Computed values

We ran HSE06 on the point defect Taᵢ in hexagonal GaN (ground-state configuration in each charge state) (remark: the same atoms are lower as another defect; not checked against measurements) and found that its lowest diagonal component of the elastic dipole tensor in its principal axes, for charge state +3 and a Fermi level at the valence band edge (positive if it swells the crystal) is 20.6 eV, its middle of the three eigenvalues of the elastic dipole P, charge state q = +3, Fermi level pinned at the VBM, P > 0 for expansion is 32.4 eV and its largest principal value of the elastic dipole tensor in charge state +3 with the Fermi level at the VBM (positive for lattice expansion) is 32.4 eV. We ran HSE06 on N on O's site next to interstitial H in HfO2 (space group Pca21) (in its lowest form at each charge) (remark: not checked against measurements) and found that its lowest diagonal component of the elastic dipole tensor in its principal axes, for charge state -2 and a Fermi level at the valence band edge (positive if it swells the crystal) is 1.5 eV, its middle of the three eigenvalues of the elastic dipole P, charge state q = -2, Fermi level pinned at the VBM, P > 0 for expansion is 10.5 eV and its largest principal value of the elastic dipole tensor in charge state -2 with the Fermi level at the VBM (positive for lattice expansion) is 15.3 eV. We ran HSE06 on the (Fᵢ–N_Si) defect complex in diamond cubic Si (ground-state configuration in each charge state) and found that its lowest principal elastic dipole moment at charge 0 (positive sign: defect expands the lattice) is -16.9 eV, its second-largest principal component of the elastic dipole tensor for charge state 0 (positive if the defect expands the lattice) is -15.1 eV and its highest principal component of the elastic dipole tensor, P_max (charge state 0, positive for expansion of the host) is 14.2 eV. We ran RPBE on Sn on Mo's site next to a vacancy of Mo in Mo (space group Im-3m) (in the lowest form on its migration path) (remark: the same calculation in PBEsol missed its lab check) and found that its algebraically smallest eigenvalue of Pij, the elastic dipole tensor (positive if the crystal expands) is -5.7 eV, its P2, elastic dipole tensor eigenvalue with P1 ≤ P2 ≤ P3 (positive for expansion) is -0.9 eV and its maximum eigenvalue of the elastic dipole tensor Pij (positive = expansive) is -0.9 eV.